First-principles data

Q: What does PBEsol give for Ruddlesden-Popper Sr4Ti3O10 ((001) film clamped to the lattice of SrMoO3, space group Aea2, the ideal Ruddlesden-Popper cell's axes a ≤ b, single domain at 0 K and fixed strain) (remark: the same calculation in r2SCAN+rVV10 missed its lab check; the cell is polar, so this may be a frozen ferroelectric's response)?
A: The through-thickness large-signal dielectric constant κ for a ±1 MV/cm field swing is 31.8, the out-of-plane ΔP at 1 MV/cm is 2.73 μC/cm² and the stored energy density at an out-of-plane field of 1 MV/cm is 1.36 J/cm³.

Q: What does PBEsol give for a rock-salt MgO supercell with 1 of its 16 Mg atoms replaced by Be ((001) film clamped to the lattice of NbN, space group Cm, pseudocubic axes a ≤ b, single domain at 0 K and fixed strain) (remark: not checked against measurements; r2SCAN+rVV10 misses the rise in permittivity seen in real (Be,Mg)O films)?
A: The through-thickness large-signal dielectric constant κ for a ±1 MV/cm field swing is 8.07, the polarisation response to a 1 MV/cm field normal to the film, in the less polarisable sense is 0.62 μC/cm² and the electrostatic energy density stored at 1 MV/cm in the dielectrically stiffer direction along the film normal is 0.31 J/cm³.

Task: estimate the r²SCAN+rVV10 with PBEsol's Born charges and ε∞ result for SrSnO3 perovskite ((110) film at 0% biaxial strain, space group Pnma, pseudocubic axes a ≤ b, single domain at 0 K and fixed strain) (remark: not checked against measurements; functionals give different space groups).
Answer: through-thickness large-signal dielectric constant κ for a ±1 MV/cm field swing 16.2, out-of-plane ΔP at 1 MV/cm 1.34 μC/cm² and stored energy density at an out-of-plane field of 1 MV/cm 0.67 J/cm³

Q: What does LDA give for Dy-doped anatase TiO2 with 2 Dy substituting for Ti and 1 oxygen vacancy per 16 formula units (lowest arrangement found, stress-free, space group Pm, the ideal anatase cell's axes a ≤ b, single domain at 0 K and fixed strain) (remark: the same calculation in r2SCAN+rVV10 missed its lab check; the anatase cell is probably only metastable; functionals disagree on whether it's polar; the cell is polar, so this may be a frozen ferroelectric's response)?
A: The effective k value along a over ±1 MV/cm is 62.4, the ΔPa at E = 1 MV/cm is 5.44 μC/cm² and the a-axis stored energy density U at 1 MV/cm is 2.26 J/cm³.

Task: estimate the PBEsol result for anatase TiO2 ((001) film at -2% biaxial strain, space group I41/amd, the ideal anatase cell's axes a ≤ b, single domain at 0 K and fixed strain) (remark: the same calculation in r2SCAN+rVV10 missed its lab check).
Answer: through-thickness large-signal dielectric constant κ for a ±1 MV/cm field swing 29.1, out-of-plane ΔP at 1 MV/cm 2.49 μC/cm² and stored energy density at an out-of-plane field of 1 MV/cm 1.24 J/cm³

Q: What does LDA give for perovskite (SrHfO3)_8 containing 1 Hf-site Ta and 1 O-site N (lowest arrangement found, stress-free, space group P1, pseudocubic axes a ≤ b ≤ c, single domain at 0 K and fixed strain) (remark: not checked against measurements; the cell is polar, so this may be a frozen ferroelectric's response)?
A: The effective k value along a over ±1 MV/cm is 32.2, the change in a-axis polarization from 0 to 1 MV/cm for the field polarity with the smaller response is 2.76 μC/cm², the energy storage density (ESD) at 1 MV/cm in the stiffer of the ±a directions is 1.38 J/cm³, the dielectric polarisation induced along a by a 1 MV cm⁻¹ field in the higher-permittivity sense is 2.77 μC/cm² and the Wst (1 MV/cm, E ∥ a, softer sense) is 1.38 J/cm³.

Q: What does LDA give for a rutile TiO2 supercell (16 formula units) containing 1 oxygen vacancy and 2 Al substituting for Ti (lowest arrangement found, (001) film at -2% biaxial strain, space group Fmm2, the ideal rutile cell's axes a ≤ b, single domain at 0 K and fixed strain) (remark: the same calculation in r2SCAN+rVV10 missed its lab check; the rutile cell can't hold a distortion that may lower it; functionals disagree on whether it's polar; the cell is polar, so this may be a frozen ferroelectric's response; undoped rutile TiO2 comes out much too soft)?
A: The through-thickness large-signal dielectric constant κ for a ±1 MV/cm field swing is 183, the out-of-plane ΔP at 1 MV/cm is 16.08 μC/cm² and the stored energy density at an out-of-plane field of 1 MV/cm is 6.86 J/cm³.

Q: What does r²SCAN+rVV10 with PBEsol's Born charges and ε∞ give for BaZrO3 perovskite ((001) film at -3% biaxial strain, space group I4/mcm, pseudocubic axes a ≤ b, single domain at 0 K and fixed strain) (remark: not checked against measurements)?
A: The through-thickness large-signal dielectric constant κ for a ±1 MV/cm field swing is 66.9, the out-of-plane ΔP at 1 MV/cm is 5.84 μC/cm² and the stored energy density at an out-of-plane field of 1 MV/cm is 2.86 J/cm³.